rhombohedral Bi (space group R-3m), substitutional Nb, 1 in 32 by r²SCAN+SOC -> DOS within ~0.4 eV of EF 0.358 states/eV per atom
perovskite SrFeO3, P-on-O substitution, 1 in 24 by BLYP -> DOS within ~0.4 eV of EF 0.344 states/eV per atom, total magnetization of the cell 28.59 μB, largest single-site spin moment (m_max) 3.414 μB
K5F4Cl (space group R-3m), neutral Cl-site vacancy, 40-atom cell by hybrid DFT (HSE06) -> calculated largest Eg near the Fermi energy 4.709 eV, calculated energy gap between occupied and unoccupied states 0.520 eV, total magnetization of the cell 1 μB, largest single-site spin moment (m_max) 0.013 μB
CaMgTi2O6 (space group R3), Ag substituting for Mg, 1 in 4 by DFT (PBEsol) -> energy of substitution 6.3 eV
TaPd5Zn4 (space group P4/mmm) by DFT (PBEsol) -> DOS within ~0.2 eV of EF 0.324 states/eV per atom, VRH shear modulus G 71.85 GPa, Young's modulus (Voigt–Reuss–Hill average) 189.9 GPa, C11 293.9 GPa, C12 96.67 GPa, C13 151.7 GPa
CrSi (space group P4/nmm), neutral Cr-on-Si antisite defect, 32-atom cell by DFT (r2SCAN) -> average outward breathing displacement of the defect's nearest neighbours 0.025 Å, maximum host-atom displacement 0.081 Å
Hf5C4N (space group C2/m), Mo substituting for Hf (site 1 of 3), 1 in 15 by MACE-MPA-0 (machine-learned potential) -> energy of substitution 2.7 eV
RbFeO6I (space group P312), (11-20) surface, 7.5 Å film by r²SCAN+rVV10 -> largest single-site spin moment (m_max) 4.005 μB
B3 TiC, neutral Ti-site vacancy, 54-atom cell by DFT (PBEsol) -> largest single-site spin moment (m_max) 0.136 μB
CaZrF6 (space group Cmme), neutral Ca-site vacancy, 32-atom cell, from the pure elements by DFT (r2SCAN) -> formation energy E_f 15.0 eV
IrRhZnSn (space group F-43m), (110) surface, 11.0 Å film by r²SCAN+SOC (remark: doubtful: it includes the strain energy of another functional's geometry) -> specific surface energy 1.2 J/m^2
HgGa2Se2Te2 (space group C2), Bi-on-Te substitution, 1 in 10 by DFT (r2SCAN) -> lattice parameter a 8.318 Å, unit-cell edge length b 11.36 Å, c lattice constant 5.977 Å, ⟨d⟩ from the doped site to its 3 NNs 2.750 Å, volumetric strain based on volume per atom 0.397 %
wurtzite BeO, Si-on-Be substitution, 1 in 24 by GW (G₀W₀@PBEsol) -> calculated energy gap between occupied and unoccupied states 5.270 eV
MoCoNi2Si5 (space group Imm2), (100) surface, 3.8 Å film by DFT (LDA) (remark: doubtful: it includes the strain energy of another functional's geometry) -> specific surface energy 2.0 J/m^2
Ba6Sr2Mg (space group Cm) by DFT (r2SCAN) -> mean Ba–neighbor distance (14 nearest neighbors) 4.503 Å, mean Sr–neighbor distance (14 nearest neighbors) 4.488 Å
RuIr2Co (space group P4/mmm), (110) surface, 3.8 Å film by hybrid DFT (HSE06) (remark: doubtful) -> E_vac − EF 5.0 eV